Calculated properties

## non-crystalline In-Zn oxide of metal composition In:Zn = 1:3, Zn atom (bonded to 4 O; 2.68 Å from the defect) at an O vacancy holding one H (charge +1; as H on metal; the missing O was bonded to 1 In and 3 Zn; nearest metals Zn at 1.7 Å, In at 2.1 Å, Zn at 2.2 Å, Zn at 2.5 Å and Zn at 3.1 Å)
LAK on r2SCAN geometries results
remark: such values missed their lab check; a learned potential made the glass
⁶⁷Zn NMR quadrupolar coupling parameter C_Q: 15.1 MHz

## reduced-density amorphous InGaZnO4 (ρ = 5.53 g cm⁻³), Zn atom (neighbours O at 1.95, 1.96, 1.98 and 2.09 Å; nearest metal Zn at 2.89 Å; 2.54 Å from the defect) at interstitial H (charge +1; as a hydroxyl; nearest metals Zn at 2.5 Å, In at 2.6 Å, Zn at 2.6 Å, Ga at 2.7 Å and Zn at 2.9 Å)
HSE06 on r2SCAN geometries results
remark: such values missed their lab check; a learned potential made the glass; the structure isn't a minimum in HSE06; includes a lasting rearrangement of the glass
⁶⁷Zn NMR quadrupolar coupling parameter C_Q: 26.7 MHz
asymmetry ηQ of the quadrupole coupling tensor: 0.81

## a-InGaZnO (In:Ga:Zn = 1:1:4), Zn atom (neighbours O at 1.91, 2.03 and 2.13 Å; H at 1.63 Å; nearest metal Zn at 2.93 Å; 1.63 Å from the defect) at interstitial H (charge -1; as H on metal; nearest metals Zn at 1.6 Å, Zn at 2.0 Å, Zn at 2.5 Å, Zn at 2.7 Å and Zn at 3.1 Å)
r2SCAN results
remark: such values missed their lab check; a learned potential made the glass; usually not the lowest form at this charge
⁶⁷Zn NMR quadrupolar coupling parameter C_Q: -26.2 MHz
asymmetry ηQ of the quadrupole coupling tensor: 0.29

## non-crystalline Ga-Zn oxide of metal composition Ga:Zn = 1:1, Zn atom (bonded to 4 O; 3.70 Å from the defect) at an O vacancy holding one H (charge -1; as H on metal; the missing O was bonded to 3 Ga; nearest metals Ga at 1.8 Å, Ga at 1.9 Å, Ga at 2.3 Å, Zn at 3.1 Å and Zn at 3.2 Å)
HSE06 on r2SCAN geometries results
remark: such values missed their lab check; a learned potential made the glass; metals trap two of the electrons, and in HSE06 such forms are almost never as stable as charge +1
⁶⁷Zn NMR quadrupolar coupling parameter C_Q: 22.5 MHz